Calculated properties

## InMg2Y (#216)
r2SCAN results
Bader volume averaged over Y sites: 20.4 Å³
Bader volume averaged over Mg sites: 14.8 Å³
Bader volume averaged over In sites: 45.8 Å³

## KBiS2 (R-3m)
r²SCAN+rVV10 results
electron occupation of the 3p subshell per potassium atom: 6.0
VBM-referenced center of mass of the occupied K 3p partial DOS: -12.93 eV
electron occupation of the 6s subshell per bismuth atom: 2.0
VBM-referenced center of mass of the occupied Bi 6s partial DOS: -9.41 eV
electron occupation of the 6p subshell per bismuth atom: 2.1
electron occupation of the 3p subshell per sulfur atom: 4.9

## C14H12N2O5 (P-1)
r²SCAN+rVV10 results
electron occupation of the 2p subshell per nitrogen atom: 3.3
VBM-referenced center of mass of the occupied N 2p partial DOS: -5.17 eV

## Cl8Cu2OsTl (#2)
r²SCAN+U+rVV10 results
net magnetic moment μ: 0.00 μB/atom